Computed values

When AuPb2Sn2 in Ccc2 is calculated with LAK, the density of states within about 0.2 eV of the Fermi level is 0.479 states/eV per atom. When CdScSi in P-6m2, no. 187 is calculated with DFT-PBE, the density of states within about 0.4 eV of the Fermi level is 0.496 states/eV per atom and the highest zone-centre vibration of the computed cell is 283.8 cm⁻¹. We ran MACE-MPA-0 (machine-learned potential) on WSiC2 in I-42d, no. 122 and found that its elastic constant C44 is 75.33 GPa. We ran optB88-vdW on D023 TiAl3 in I4/mmm and found that its density of states within about 0.2 eV of the Fermi level is 0.337 states/eV per atom.